compound & case & theory & mean coordination bond length ⟨Au–N(ring)⟩ [Å] & mean Au–O(H2O) bond length [Å] & number of hydrogen bonds donated to outer-sphere water molecules & H-bond count with outer waters (solute as acceptor) \\
\hline
[Au(C$_3$H$_4$N$_2$)(H$_2$O)$_3$]³⁺ in aqueous solution & square planar, singlet, ligand bound by 1 ring N, protonated at ring N; ligand, in any protonation state: imidazole & B3LYP-D4/C-PCM with 12 explicit outer waters & 1.996 & 2.007 & 6 & 1 \\
aqueous-phase [Au(C$_6$H$_4$N$_3$)(H$_2$O)] & linear, singlet, ligand bound by 1 ring N; ligand, in any protonation state: benzotriazole & B3LYP-D4/C-PCM with 12 explicit outer waters & 2.006 & 2.063 & 2 & 2 \\